Computed values

Q: What does LAK on r2SCAN geometries give for heavily gallium-doped Si3Ge (P-4m2) with 4.17% silicon-site substitution (1.5×10²¹ cm⁻³) (ordered alloy, periodic array of neutral dopants, site beside 2 Si and 2 Ge, at the undoped r2SCAN lattice, site symmetry mm2, no spin-orbit coupling) (remark: not checked against measurements; another form is close in energy, and other methods may prefer it)?
A: The energy of the conduction valley at 0.33 of the way from Γ to Z relative to the band edge (undoped host) is 0.156 eV and the change on doping in the energy of the conduction valley at 0.33 of the way from Γ to Z relative to the band edge is 0.003 eV.

Task: estimate the a collision-limit estimate on ωB97M(2)//PBE0-D3(BJ) result for the gas-phase reaction IrCp(CO)(PEt3) → IrCp(CO) + PEt3 (remark: not checked against measurements; a ground state's spin is unsure).
Answer: upper limit of log10 k∞ (k∞ in s⁻¹) at 200 °C -16.4, upper limit of log10 k∞ (k∞ in s⁻¹) at 300 °C -10.0 and upper limit of log10 k∞ (k∞ in s⁻¹) at 400 °C -5.4